First-principles data

At the r2SCAN with half a core hole level, an O atom (neighbours Ga at 1.80 Å (which has 4 O), Zn at 1.96 Å (4 O), In at 2.16 Å (5 O)) in amorphous InGaZnO$_{4}$ quenched at 3 K/ps (defect-free, quenched sample 1, 1 eV broadening, energy scale calibrated to ZnO's measured peak) (remark: such values missed their lab check; a learned potential made the glass) shows a location of the 5th of 6 maxima in the O K-edge absorption cross-section of 545.0 eV and a location of the 6th of 6 maxima in the O K-edge absorption cross-section of 546.8 eV.
At the HSE06 on r2SCAN geometries level, a Zn atom (bonded to 5 O; 2.52 Å from the defect) at interstitial H (charge +1; as a hydroxyl; nearest metals Ga at 2.4 Å, Zn at 2.5 Å, Zn at 2.8 Å, Zn at 2.9 Å and Zn at 2.9 Å) in amorphous In-Ga-Zn oxide (In:Ga:Zn = 1:3:2) (remark: such values missed their lab check; a learned potential made the glass) shows an electric quadrupole interaction constant C_Q(⁶⁷Zn) of -5.0 MHz.
At the r2SCAN level, the metal with the most spin at an O vacancy (charge +1) in amorphous In-Ga-Zn oxide (In:Ga:Zn = 1:3:6) (remark: not checked against measurements; a learned potential made the glass; this method's Ga and In couplings were 30 to 70% too small in two measured radicals; the isotropic part lacks core polarization; such forms are almost never the stable ones; some sites may ionize in a larger cell) shows an isotropic ⁶⁹Ga hyperfine coupling (mean over 24 sites where that is Ga) of 1669 MHz, an isotropic ⁶⁹Ga hyperfine coupling (lowest of 24 sites where that is Ga) of 578 MHz, an isotropic ⁶⁹Ga hyperfine coupling (highest of 24 sites where that is Ga) of 3283 MHz and a scatter (1σ) of the isotropic ⁶⁹Ga hyperfine coupling (over 24 sites where that is Ga) of 794 MHz.
At the PBE0-D3(BJ)//ωB97X-D3(BJ) level, the gas-phase dissociation BH(NH3) → B(NH3) + H (remark: not checked against measurements; a ground state's spin is unsure) shows a dissociation energy at 0 K of 3.46 eV.
At the one-shot HSE06 on r2SCAN+rVV10 orbitals and geometries level, a free-standing (110) slab of monoclinic (P21/c) ZrO$_{2}$ with 8 cation layers (with 1 × (O replaced by NH) on each face per 39 Å² cell) (remark: not checked against measurements) shows a surface energy γ (mean of both faces, relative to the crystal and free NH3 and H2O at 0 K) of 1.85 J m⁻², an energy with respect to the bulk monoclinic (P21/c) phase and isolated NH$_{3}$ and H$_{2}$O molecules at 0 K of 556.3 meV per cation and a formation energy per NH replacing one O of the pristine slab, using NH$_{3}$ and producing H$_{2}$O (negative if favorable) of 1.149 eV.
According to r2SCAN, an O atom (bonded to 1 Ga and 2 Zn; 1.90 Å from the defect) at interstitial H (charge +1; as a hydroxyl; nearest metals Zn at 2.5 Å, Zn at 2.5 Å, Zn at 2.6 Å, Zn at 2.7 Å and Ga at 3.2 Å) in amorphous mixed oxide of indium, gallium and zinc in the atomic proportions 1:1:4 (remark: not checked against measurements; a learned potential made the glass; without the cell's charged background, about 0.2 eV higher per unit of positive charge; with the core hole its sign may differ) has an initial-state O 1s core-level binding energy shift relative to the O average in the defect-free film of 0.38 eV and an O 1s BE shift (initial state only, same atom, defective minus pristine) of 0.34 eV.
According to harmonic transition-state theory on r2SCAN+rVV10//rev-vdW-DF2, Al(CH$_{3}$)$_{2}$Br* → Al(CH$_{3}$)Br* + CH$_{3}$* on Al-terminated Al$_{3}$Ta(110) (remark: the same calculation in rev-vdW-DF2 missed its lab check on barriers; no saddle was found on the path) has a log10 of the forward rate constant in s⁻¹ at 200 °C of 10.6, a log10 of the forward rate constant in s⁻¹ at 300 °C of 11.4, a log10 of the forward rate constant in s⁻¹ at 400 °C of 12.0, a 300 °C reverse rate constant per site at unit coverages, log10(k/s⁻¹) of 13.1 and a log10 of the reaction probability per incident gas molecule at 300 °C of 0.0.
At the r2SCAN ΔSCF on HSE06 geometries level, an O atom (bonded to 1 Si at 1.59 Å and 1 Zr at 2.01 Å with an angle of 160°; 0.1 Å into the amorphous ZrO2 from the SiO2/ZrO2 interface nearest the channel's lower face) in a stack of ZrO2/SiO2 on Si(001) (remark: atoms' shifts narrowly missed their lab check; one small model of the interface; includes this model's interface dipole) shows an O 1s binding energy shift with respect to the average peak position within the amorphous SiO$_{2}$ on the upper surface of the channel of -1.10 eV.
At the r2SCAN+rVV10 level, one CO molecule in bond-switching model of amorphous SiO$_{2}$ at normal density (at one cell's lowest site, centred 3 Å from the nearest atom of the undisturbed glass, closest contact C to O 2.97 Å) (remark: not checked against measurements; the glass is a bond-switching model) shows a solution energy (relative to the free gas, negative if bound) of -0.32 eV and a ΔZPE of dissolution of 0.03 eV.
According to PBE0-D3(BJ)//ωB97X-D3(BJ), the gas-phase dissociative ionization e⁻ + TaCl(OH) → Ta(OH)⁺ + Cl + 2 e⁻ (remark: not checked against measurements; a ground state's spin is unsure) has a thermochemical threshold at 0 K of 11.99 eV.
According to r2SCAN+rVV10, wurtzite Al0.83Sc0.17N with In on 12.5% of the cation sites (stress-free, one quasi-random Al34Sc8In6N48 cell) has an effective coordination of Al atoms of 4.0, a mean bond length of aluminum atoms of 1.905 Å, an effective coordination of In atoms of 4.0, a mean bond length of indium atoms of 2.121 Å, an effective coordination of Sc atoms of 4.0 and a mean bond length of scandium atoms of 2.074 Å.
At the ωB97X-D3(BJ) level, gaseous SnH(OH)2⁻ (singlet, anion of: hydridodihydroxotin) shows a distance between the central Sn atom and a coordinating H atom of 1.836 Å, a distance between the central Sn atom and a coordinating O atom of 2.073 Å, a H–Sn–O angle of 92 degrees and an angle between two Sn–O bonds of 99 degrees.
At the ωB97M-V//ωB97X-D3(BJ) level, the gas-phase dissociative electron attachment e⁻ + Ru(CO)3(NH3) → Ru(CO)2(NH3)⁻ + CO (remark: not checked against measurements) shows a thermochemical threshold at 0 K of 1.09 eV.
At the r2SCAN+rVV10//rev-vdW-DF2 level, Hf(NH$_{3}$)Cl$_{2}$* dissociation to Hf(NH$_{2}$)Cl$_{2}$* + H* on the HfN(100) surface exposing both Hf and N (remark: this method puts whole depositions too far uphill; the program warned about an electronic state) shows an energy change of the surface reaction, each species adsorbed on its own of -1.22 eV.
At the r2SCAN + a Boltzmann size-effect model level, LiIr in P$\bar{6}$m2, #187 ((0001) top surface, current in that plane and perpendicular to [11-20], single crystal with fully diffuse surfaces) (remark: not checked against measurements; its bulk resistivity comes from a calculation that missed its lab check) shows a square-wire resistivity at 295 K and 5 nm linewidth of 13.8 μΩ·cm, a square-wire resistivity at 295 K and 10 nm linewidth of 9.93 μΩ·cm and a square-wire resistivity at 295 K and 20 nm linewidth of 8.05 μΩ·cm.
At the PBEsol level, wurtzite Al0.67Sc0.33N with Ga on 8.33% of the cation sites ((0001) film at -3% biaxial strain, one quasi-random Al28Sc16Ga4N48 cell, uniform polarization reversal through the layered hexagonal structure) shows a half the switched polarization along c of 129.0 μC cm⁻².